First-principles data

| Compound | Case | Method | Remark | Result |
|---|---|---|---|---|
| bare Si0.5Ge0.5(100), with buckled dimers (p(2×2)) | reaction PH3 → PH2* + H*, 1.22 nm² cell | optB88-vdW//r2SCAN+rVV10 | r2SCAN+rVV10 missed its lab check on barriers; a lower path may exist; one random arrangement of the alloy | reaction barrier from the adsorbed state 0.55 eV; ΔE‡ relative to the separated reactants -0.52 eV |
| a-Al2O3 with an OH site density of 7.2 sites/nm² | reaction OH* + aniline → NHPh* + H2O, simulation cell cross-section 1.11 nm² | ωB97M-V//r2SCAN+rVV10 | r2SCAN+rVV10 missed its lab check on barriers; one patch of a glass that a learned potential made; the slab has a lower form | reaction barrier from the adsorbed state 1.75 eV; ΔE‡ relative to the separated reactants 0.20 eV |
| hydroxylated monoclinic-phase HfO2 (-111), OH site density 2.3 per nm² terminal plus 2.3 per nm² bridging | reaction O-H* + SiPh(OMe)3 → O-SiPh(OMe)2* + MeOH (first ligand exchange), periodic surface cell, 1.31 nm² | ωB97M-V//r2SCAN+rVV10 | r2SCAN+rVV10 missed its lab check on barriers; a higher saddle may lie on the way; the saddle covers only a later part of the step | activation energy relative to the initial point of the path 0.77 eV; ΔETS with reactants at infinite separation as reference -1.76 eV; reverse barrier from the adsorbed products 1.64 eV; energetic span δE, max(Ej − Ei) with state j after state i, desorption included 1.21 eV |
| hydroxylated α-cristobalite SiO2(101) (4.9 OH/nm², single silanols) | etch step (*O)3SiF + HCOOH(g) → (*O)2SiF(OCHO) + *OH (HCOOH breaking the Si-O back bond), supercell cross-section 1.63 nm² | HSE06-D3(BJ)//r2SCAN+rVV10 with a CCSD(T) cluster correction | r2SCAN+rVV10 missed its lab check on barriers | activation energy Ea with respect to the adsorbed reactant state 1.47 eV; saddle-point energy relative to the separated-reactant asymptote 0.79 eV; reverse barrier height 0.12 eV |
| slab of GaN(0001) passivated with NH2 on ¾ of its uppermost Ga atoms and NH3 on the remaining ¼ | etch step *Ga + *NH2 + HF(g) → *Ga-F + NH3(g) (HF turning NH2 into NH3), 1.05 nm^2 surface supercell | rev-vdW-DF2//r2SCAN+rVV10 | not checked against measurements; a barrierless path may exist; a higher saddle may lie on the way; the polar slab has an unscreened field; the saddle covers only a later part of the step | forward activation energy, relative to the initial state (IS) 1.19 eV; saddle-point energy relative to the separated reactants 0.32 eV |
| (2×1)-reconstructed Si(100) carrying one H on every dimer atom | etch step H2O2(g) → H2O (near the surface, with no covalent bond to it) + O (on the site's own Si and its neighbour Si), with the surface's Si-Si parted (the first reaction of H2O2 near the Si-Si back bond of (*O)(*Si)(*SiH)SiH; O inserted in one of its back bonds), 1.18 nm^2 surface supercell | r2SCAN+rVV10 | this method missed its lab check on barriers; another bond may react more easily | energy barrier from the adsorbed state 0.52 eV; saddle-point energy relative to the separated reactants 0.15 eV; activation energy of the reverse reaction 5.97 eV; overall barrier height, max(Ej − Ei) for state j after state i 0.52 eV |
| Mo(110) with 3.6 F per nm² on its terrace | etch step *MoOF2 + *F → MoOF3(g) (the Mo is an adatom, and takes F from the terrace), 1.12 nm² cell | rev-vdW-DF2//r2SCAN+rVV10 | not checked against measurements | barrier height 0.42 eV |
| bare amorphous InGaZnO4 | reaction H2S → SH* + H* (dissociative adsorption), 1.16 nm² cell | r2SCAN+rVV10 | this method missed its lab check on barriers; no saddle was found; one patch of a glass that a learned potential made; the barrier from the intact adsorbed state is unknown | activation barrier (from the start of the path) 0.00 eV |